Calculated properties

[transition-state theory on optB88-vdW//r2SCAN+rVV10 (no better than guessing on published processes)] bare TiN(100) versus amorphous SiO2 with 4.1 OH per nm², initial uptake of tricarbonyl(trimethylenemethane)ruthenium after the inhibitor pyrrole (100 Pa; a full layer wherever it stays), precursor at 10 Pa (remark: r2SCAN+rVV10 missed its lab check on sticking probabilities; first steps on ideal surfaces, not a film's selectivity; one patch of a glass that a learned potential made; the limits are for a further step that takes 1 s or no time; the reference surface relaxed to a lower form; the slab has a lower form; this approach missed its lab check on selectivity; uptake on SiO2 is rough; uptake on TiN(100) is rough): lower bound of log10 of the TiN(100)-to-SiO2 uptake-rate ratio at 150 °C = -17.9, lower bound of log10 of the TiN(100)-to-SiO2 uptake-rate ratio at 250 °C = -15.6, lower bound of log10 of the TiN(100)-to-SiO2 uptake-rate ratio at 350 °C = -13.2, upper end of the estimated range of log10 of the TiN(100)-to-SiO2 uptake rate ratio at 150 °C = -11.8, upper end of the estimated range of log10 of the TiN(100)-to-SiO2 uptake rate ratio at 250 °C = -7.6, upper end of the estimated range of log10 of the TiN(100)-to-SiO2 uptake rate ratio at 350 °C = -4.4